Simulation summary

With r2SCAN+rVV10, we obtain for RbCmPo2 in R-3m a volume per atom of 40.5 A^3/atom.